First-principles data

Task: estimate the a collision-limit estimate on ωB97M(2)//PBE0-D3(BJ) result for the gas-phase reaction GeMe3(SiH3) → GeMe3 + SiH3 (remark: not checked against measurements).
Answer: log10 of an upper bound on the high-pressure rate constant in s⁻¹ at 200 °C -15.9, log10 of an upper bound on the high-pressure rate constant in s⁻¹ at 300 °C -9.9 and log10 of an upper bound on the high-pressure rate constant in s⁻¹ at 400 °C -5.8

Task: estimate the DFT (r2SCAN) result for an O atom (bonded to 3 In and 1 Zn; 3.27 Å from the defect) at an O vacancy (charge +2; the missing O was bonded to 3 In and 1 Zn; nearest metals Zn at 1.9 Å, In at 2.3 Å, In at 2.4 Å, In at 2.6 Å and In at 3.4 Å) in a-InGaZnO (In:Ga:Zn = 3:1:2) (remark: such values missed their lab check; a learned potential made the glass; includes a lasting rearrangement of the glass).
Answer: oxygen-17 quadrupolar coupling C_Q 0.68 MHz and EFG asymmetry parameter η 0.45